Computed values

Crystal; Space group; Case; Theory; Remark; Result
strontium rhodium phosphide SrRh2P2; I4/mmm, #139; crystal structure from r2SCAN; r2SCAN + Boltzmann transport with a constant relaxation time; "this method missed its lab check on Hall coefficients for a constant mean free path; the mean Hall coefficient's sign depends on the scattering that is assumed"; "ordinary weak-field Hall coefficient at 295 K (negative if electron-like) (field along a) 0.427 ×10⁻¹⁰ m³/C; ordinary weak-field Hall coefficient at 295 K (negative if electron-like) (field along c) 0.451 ×10⁻¹⁰ m³/C; ordinary weak-field Hall coefficient at 295 K (negative if electron-like) (averaged over directions) 0.435 ×10⁻¹⁰ m³/C"
AgAuTe4; P2/c; r2SCAN structure, axes b < a < c; LAK + Boltzmann transport with a constant relaxation time; "the same calculation in r2SCAN missed its lab check on Hall coefficients for a constant mean free path; without dispersion, so weakly bound layers or chains may lie too far apart; its Fermi surface is small, so slight doping could change this greatly; it has a gap, or nearly one, in some functional, so may be no metal; so anisotropic that a polycrystal's value can lie far from the mean"; ordinary weak-field Hall coefficient at 295 K (negative if electron-like) (averaged over directions) -335 ×10⁻¹⁰ m³/C
Y2Al; Pnma; r2SCAN structure, axes b < a < c; LAK + Boltzmann transport with a constant mean free path; the same calculation in r2SCAN missed its lab check; "ordinary weak-field Hall coefficient at 295 K (negative if electron-like) (field along a) 0.197 ×10⁻¹⁰ m³/C; ordinary weak-field Hall coefficient at 295 K (negative if electron-like) (field along b) 4.65 ×10⁻¹⁰ m³/C; ordinary weak-field Hall coefficient at 295 K (negative if electron-like) (field along c) -9.69 ×10⁻¹⁰ m³/C; ordinary weak-field Hall coefficient at 295 K (negative if electron-like) (averaged over directions) -1.62 ×10⁻¹⁰ m³/C"
Ca3Tl5 intermetallic; Cmcm, #63; r2SCAN-relaxed structure, b < a < c; LAK + Boltzmann transport with a constant mean free path; "the same calculation in r2SCAN missed its lab check; a component's sign depends on the scattering that is assumed"; "ordinary weak-field Hall coefficient at 295 K (negative if electron-like) (field along a) -6.54 ×10⁻¹⁰ m³/C; ordinary weak-field Hall coefficient at 295 K (negative if electron-like) (field along b) 2.64 ×10⁻¹⁰ m³/C; ordinary weak-field Hall coefficient at 295 K (negative if electron-like) (field along c) 0.708 ×10⁻¹⁰ m³/C; ordinary weak-field Hall coefficient at 295 K (negative if electron-like) (averaged over directions) -1.06 ×10⁻¹⁰ m³/C"
K2Hg7 intermetallic; P-3m1, #164; crystal structure from r2SCAN; HSE06 + Boltzmann transport with a constant mean free path; the same calculation in r2SCAN missed its lab check; "ordinary weak-field Hall coefficient at 295 K (negative if electron-like) (field along a) -1.45 ×10⁻¹⁰ m³/C; ordinary weak-field Hall coefficient at 295 K (negative if electron-like) (field along c) 2.72 ×10⁻¹⁰ m³/C; ordinary weak-field Hall coefficient at 295 K (negative if electron-like) (averaged over directions) -0.062 ×10⁻¹⁰ m³/C"
bismuth palladium oxide Bi2PdO4; I4cm, #108; crystal structure from r2SCAN; r2SCAN + Boltzmann transport with a constant relaxation time; "this method missed its lab check on Hall coefficients for a constant mean free path; it has a gap, or nearly one, in some functional, so may be no metal"; "ordinary weak-field Hall coefficient at 295 K (negative if electron-like) (field along a) 14.2 ×10⁻¹⁰ m³/C; ordinary weak-field Hall coefficient at 295 K (negative if electron-like) (field along c) -55.7 ×10⁻¹⁰ m³/C; ordinary weak-field Hall coefficient at 295 K (negative if electron-like) (averaged over directions) -9.14 ×10⁻¹⁰ m³/C"
zirconium molybdenum germanide ZrMoGe; Pnma, #62; r2SCAN-relaxed structure, b < a < c; r2SCAN with spin–orbit coupling + Boltzmann transport with a constant mean free path; "the same calculation in r2SCAN missed its lab check; a component's sign depends on the scattering that is assumed"; "ordinary weak-field Hall coefficient at 295 K (negative if electron-like) (field along a) 1.55 ×10⁻¹⁰ m³/C; ordinary weak-field Hall coefficient at 295 K (negative if electron-like) (field along b) -3.04 ×10⁻¹⁰ m³/C; ordinary weak-field Hall coefficient at 295 K (negative if electron-like) (field along c) -0.954 ×10⁻¹⁰ m³/C; ordinary weak-field Hall coefficient at 295 K (negative if electron-like) (averaged over directions) -0.816 ×10⁻¹⁰ m³/C"
Pt3Ga intermetallic; I4/mcm, #140; crystal structure from r2SCAN; PBEsol + Boltzmann transport with a constant mean free path; "the same calculation in r2SCAN missed its lab check; the lattice has imaginary phonons at 295 K in one or more functionals; the mean Hall coefficient's sign depends on the scattering that is assumed"; "ordinary weak-field Hall coefficient at 295 K (negative if electron-like) (field along a) -1.09 ×10⁻¹⁰ m³/C; ordinary weak-field Hall coefficient at 295 K (negative if electron-like) (field along c) -0.047 ×10⁻¹⁰ m³/C; ordinary weak-field Hall coefficient at 295 K (negative if electron-like) (averaged over directions) -0.741 ×10⁻¹⁰ m³/C"
SrPb3 intermetallic; Pm-3m, #221; crystal structure from r2SCAN; r2SCAN with spin–orbit coupling + Boltzmann transport with a constant mean free path; "the same calculation in r2SCAN missed its lab check; the lattice has imaginary phonons at 295 K in one or more functionals"; ordinary weak-field Hall coefficient at 295 K (negative if electron-like) -20.4 ×10⁻¹⁰ m³/C
Rh3In2S2; R-3m; r2SCAN structure; LAK + Boltzmann transport with a constant relaxation time; the same calculation in r2SCAN missed its lab check on Hall coefficients for a constant mean free path; "ordinary weak-field Hall coefficient at 295 K (negative if electron-like) (field along a) 6.59 ×10⁻¹⁰ m³/C; ordinary weak-field Hall coefficient at 295 K (negative if electron-like) (field along c) 8.87 ×10⁻¹⁰ m³/C; ordinary weak-field Hall coefficient at 295 K (negative if electron-like) (averaged over directions) 7.35 ×10⁻¹⁰ m³/C"
tantalum rhenium silicide TaReSi; P-62m, #189; crystal structure from r2SCAN; LAK + Boltzmann transport with a constant relaxation time; "the same calculation in r2SCAN missed its lab check on Hall coefficients for a constant mean free path; the mean Hall coefficient's sign depends on the scattering that is assumed; may not be converged"; "ordinary weak-field Hall coefficient at 295 K (negative if electron-like) (field along a) -3.12 ×10⁻¹⁰ m³/C; ordinary weak-field Hall coefficient at 295 K (negative if electron-like) (field along c) -3.14 ×10⁻¹⁰ m³/C; ordinary weak-field Hall coefficient at 295 K (negative if electron-like) (averaged over directions) -3.13 ×10⁻¹⁰ m³/C"
YNiIn2; Cmcm; r2SCAN structure, axes a < c < b; PBEsol + Boltzmann transport with a constant relaxation time; the same calculation in r2SCAN missed its lab check on Hall coefficients for a constant mean free path; "ordinary weak-field Hall coefficient at 295 K (negative if electron-like) (field along a) 1.59 ×10⁻¹⁰ m³/C; ordinary weak-field Hall coefficient at 295 K (negative if electron-like) (field along b) 2.08 ×10⁻¹⁰ m³/C; ordinary weak-field Hall coefficient at 295 K (negative if electron-like) (field along c) 4.49 ×10⁻¹⁰ m³/C; ordinary weak-field Hall coefficient at 295 K (negative if electron-like) (averaged over directions) 2.72 ×10⁻¹⁰ m³/C"
Ta6Zn7 intermetallic; R-3m, #166; crystal structure from r2SCAN; r2SCAN + Boltzmann transport with a constant mean free path; this method missed its lab check; "ordinary weak-field Hall coefficient at 295 K (negative if electron-like) (field along a) 0.145 ×10⁻¹⁰ m³/C; ordinary weak-field Hall coefficient at 295 K (negative if electron-like) (field along c) -30.4 ×10⁻¹⁰ m³/C; ordinary weak-field Hall coefficient at 295 K (negative if electron-like) (averaged over directions) -10.0 ×10⁻¹⁰ m³/C"
GeP3; R-3m, #166; crystal structure from r2SCAN; LAK + Boltzmann transport with a constant relaxation time; the same calculation in r2SCAN missed its lab check on Hall coefficients for a constant mean free path; "ordinary weak-field Hall coefficient at 295 K (negative if electron-like) (field along a) -5.65 ×10⁻¹⁰ m³/C; ordinary weak-field Hall coefficient at 295 K (negative if electron-like) (field along c) -4.77 ×10⁻¹⁰ m³/C; ordinary weak-field Hall coefficient at 295 K (negative if electron-like) (averaged over directions) -5.36 ×10⁻¹⁰ m³/C"
lithium silicide Li2Si; R-3m, #166; crystal structure from r2SCAN; LAK + Boltzmann transport with a constant mean free path; "the same calculation in r2SCAN missed its lab check; so anisotropic that a polycrystal's value can lie far from the mean"; "ordinary weak-field Hall coefficient at 295 K (negative if electron-like) (field along a) -3.91 ×10⁻¹⁰ m³/C; ordinary weak-field Hall coefficient at 295 K (negative if electron-like) (field along c) -2.05 ×10⁻¹⁰ m³/C; ordinary weak-field Hall coefficient at 295 K (negative if electron-like) (averaged over directions) -3.29 ×10⁻¹⁰ m³/C"
D019 ZrNi3; P63/mmc; r2SCAN structure; r2SCAN with spin–orbit coupling + Boltzmann transport with a constant mean free path; "the same calculation in r2SCAN missed its lab check; a component's sign depends on the scattering that is assumed; so anisotropic that a polycrystal's value can lie far from the mean"; "ordinary weak-field Hall coefficient at 295 K (negative if electron-like) (field along a) -4.29 ×10⁻¹⁰ m³/C; ordinary weak-field Hall coefficient at 295 K (negative if electron-like) (field along c) 13.1 ×10⁻¹⁰ m³/C; ordinary weak-field Hall coefficient at 295 K (negative if electron-like) (averaged over directions) 1.50 ×10⁻¹⁰ m³/C"
C40 NbSi2; P6222; r2SCAN structure; HSE06 + Boltzmann transport with a constant relaxation time; "the same calculation in r2SCAN missed its lab check on Hall coefficients for a constant mean free path; the mean Hall coefficient's sign depends on the scattering that is assumed"; "ordinary weak-field Hall coefficient at 295 K (negative if electron-like) (field along a) -1.94 ×10⁻¹⁰ m³/C; ordinary weak-field Hall coefficient at 295 K (negative if electron-like) (field along c) 2.67 ×10⁻¹⁰ m³/C; ordinary weak-field Hall coefficient at 295 K (negative if electron-like) (averaged over directions) -0.404 ×10⁻¹⁰ m³/C"
gallium tantalum selenide GaTa4Se8; F-43m, #216; crystal structure from r2SCAN; LAK + Boltzmann transport with a constant relaxation time; the same calculation in r2SCAN missed its lab check on Hall coefficients for a constant mean free path; ordinary weak-field Hall coefficient at 295 K (negative if electron-like) -19.9 ×10⁻¹⁰ m³/C
tetragonal TiH2; -; crystal structure from r2SCAN; HSE06 + Boltzmann transport with a constant relaxation time; the same calculation in r2SCAN missed its lab check on Hall coefficients for a constant mean free path; "ordinary weak-field Hall coefficient at 295 K (negative if electron-like) (field along a) -4.04 ×10⁻¹⁰ m³/C; ordinary weak-field Hall coefficient at 295 K (negative if electron-like) (field along c) -9.24 ×10⁻¹⁰ m³/C; ordinary weak-field Hall coefficient at 295 K (negative if electron-like) (averaged over directions) -5.77 ×10⁻¹⁰ m³/C"
Zr5CSb3; P63/mcm; r2SCAN structure; LAK + Boltzmann transport with a constant mean free path; the same calculation in r2SCAN missed its lab check; "ordinary weak-field Hall coefficient at 295 K (negative if electron-like) (field along a) -5.79 ×10⁻¹⁰ m³/C; ordinary weak-field Hall coefficient at 295 K (negative if electron-like) (field along c) -13.3 ×10⁻¹⁰ m³/C; ordinary weak-field Hall coefficient at 295 K (negative if electron-like) (averaged over directions) -8.30 ×10⁻¹⁰ m³/C"
lutetium osmium boride LuOsB2; Pnma, #62; r2SCAN-relaxed structure, b < a < c; r2SCAN with spin–orbit coupling + Boltzmann transport with a constant relaxation time; "the same calculation in r2SCAN missed its lab check on Hall coefficients for a constant mean free path; a component's sign depends on the scattering that is assumed"; "ordinary weak-field Hall coefficient at 295 K (negative if electron-like) (field along a) -13.2 ×10⁻¹⁰ m³/C; ordinary weak-field Hall coefficient at 295 K (negative if electron-like) (field along b) 6.29 ×10⁻¹⁰ m³/C; ordinary weak-field Hall coefficient at 295 K (negative if electron-like) (field along c) -11.9 ×10⁻¹⁰ m³/C; ordinary weak-field Hall coefficient at 295 K (negative if electron-like) (averaged over directions) -6.28 ×10⁻¹⁰ m³/C"
NiRhP; P4/nmm; r2SCAN structure; r2SCAN + Boltzmann transport with a constant mean free path; "this method missed its lab check; a component's sign depends on the scattering that is assumed; the bands' parts of the mean Hall coefficient nearly cancel, so unequal scattering could change even its sign"; "ordinary weak-field Hall coefficient at 295 K (negative if electron-like) (field along a) -2.43 ×10⁻¹⁰ m³/C; ordinary weak-field Hall coefficient at 295 K (negative if electron-like) (field along c) 1.32 ×10⁻¹⁰ m³/C; ordinary weak-field Hall coefficient at 295 K (negative if electron-like) (averaged over directions) -1.18 ×10⁻¹⁰ m³/C"
TlSr2CaCu2O7; P4/mmm; r2SCAN structure; PBEsol + Boltzmann transport with a constant mean free path; "the same calculation in r2SCAN missed its lab check; a component's sign depends on the scattering that is assumed; so anisotropic that a polycrystal's value can lie far from the mean"; "ordinary weak-field Hall coefficient at 295 K (negative if electron-like) (field along a) -9.33 ×10⁻¹⁰ m³/C; ordinary weak-field Hall coefficient at 295 K (negative if electron-like) (field along c) 0.126 ×10⁻¹⁰ m³/C; ordinary weak-field Hall coefficient at 295 K (negative if electron-like) (averaged over directions) -6.18 ×10⁻¹⁰ m³/C"
barium copper phosphide BaCu2P4; Fddd, #70; r²SCAN geometry, a < b < c setting; LAK + Boltzmann transport with a constant mean free path; the same calculation in r2SCAN missed its lab check; "ordinary weak-field Hall coefficient at 295 K (negative if electron-like) (field along a) -22.7 ×10⁻¹⁰ m³/C; ordinary weak-field Hall coefficient at 295 K (negative if electron-like) (field along b) 24.6 ×10⁻¹⁰ m³/C; ordinary weak-field Hall coefficient at 295 K (negative if electron-like) (field along c) -4.84 ×10⁻¹⁰ m³/C; ordinary weak-field Hall coefficient at 295 K (negative if electron-like) (averaged over directions) -0.985 ×10⁻¹⁰ m³/C"
Pd5SnSi; P4/mmm; r2SCAN structure; PBEsol + Boltzmann transport with a constant relaxation time; the same calculation in r2SCAN missed its lab check on Hall coefficients for a constant mean free path; "ordinary weak-field Hall coefficient at 295 K (negative if electron-like) (field along a) 7.05 ×10⁻¹⁰ m³/C; ordinary weak-field Hall coefficient at 295 K (negative if electron-like) (field along c) 2.15 ×10⁻¹⁰ m³/C; ordinary weak-field Hall coefficient at 295 K (negative if electron-like) (averaged over directions) 5.42 ×10⁻¹⁰ m³/C"
C15 Laves phase BaPd2; Fd-3m; r2SCAN structure; LAK + Boltzmann transport with a constant relaxation time; "the same calculation in r2SCAN missed its lab check on Hall coefficients for a constant mean free path; the mean Hall coefficient's sign depends on the scattering that is assumed"; ordinary weak-field Hall coefficient at 295 K (negative if electron-like) 18.8 ×10⁻¹⁰ m³/C
LaCuSn intermetallic; P63/mmc, #194; crystal structure from r2SCAN; PBEsol + Boltzmann transport with a constant mean free path; "the same calculation in r2SCAN missed its lab check; the mean Hall coefficient's sign depends on the scattering that is assumed; so anisotropic that a polycrystal's value can lie far from the mean"; "ordinary weak-field Hall coefficient at 295 K (negative if electron-like) (field along a) -5.55 ×10⁻¹⁰ m³/C; ordinary weak-field Hall coefficient at 295 K (negative if electron-like) (field along c) -1.58 ×10⁻¹⁰ m³/C; ordinary weak-field Hall coefficient at 295 K (negative if electron-like) (averaged over directions) -4.23 ×10⁻¹⁰ m³/C"
monoclinic Nb6C5; -; geometry optimized at the r²SCAN level, axis convention c < a < b; PBEsol + Boltzmann transport with a constant mean free path; the same calculation in r2SCAN missed its lab check; ordinary weak-field Hall coefficient at 295 K (negative if electron-like) (averaged over directions) -2.41 ×10⁻¹⁰ m³/C
Lu5Si3C; P63/mcm, #193; crystal structure from r2SCAN; PBEsol + Boltzmann transport with a constant mean free path; "the same calculation in r2SCAN missed its lab check; a component's sign depends on the scattering that is assumed; so anisotropic that a polycrystal's value can lie far from the mean"; "ordinary weak-field Hall coefficient at 295 K (negative if electron-like) (field along a) 8.10 ×10⁻¹⁰ m³/C; ordinary weak-field Hall coefficient at 295 K (negative if electron-like) (field along c) -7.70 ×10⁻¹⁰ m³/C; ordinary weak-field Hall coefficient at 295 K (negative if electron-like) (averaged over directions) 2.83 ×10⁻¹⁰ m³/C"
Cu2HfIn intermetallic; Fm-3m, #225; crystal structure from r2SCAN; r2SCAN with spin–orbit coupling + Boltzmann transport with a constant relaxation time; the same calculation in r2SCAN missed its lab check on Hall coefficients for a constant mean free path; ordinary weak-field Hall coefficient at 295 K (negative if electron-like) -2.45 ×10⁻¹⁰ m³/C
Ti4AlN3 MAX phase; -; crystal structure from r2SCAN; r2SCAN + Boltzmann transport with a constant mean free path; "this method missed its lab check; a component's sign depends on the scattering that is assumed; the bands' parts of the mean Hall coefficient nearly cancel, so unequal scattering could change even its sign"; "ordinary weak-field Hall coefficient at 295 K (negative if electron-like) (field along a) 4.87 ×10⁻¹⁰ m³/C; ordinary weak-field Hall coefficient at 295 K (negative if electron-like) (field along c) -20.6 ×10⁻¹⁰ m³/C; ordinary weak-field Hall coefficient at 295 K (negative if electron-like) (averaged over directions) -3.63 ×10⁻¹⁰ m³/C"
AuCu3-type In3Sc; Pm-3m, #221; crystal structure from r2SCAN; HSE06 + Boltzmann transport with a constant relaxation time; the same calculation in r2SCAN missed its lab check on Hall coefficients for a constant mean free path; ordinary weak-field Hall coefficient at 295 K (negative if electron-like) -3.94 ×10⁻¹⁰ m³/C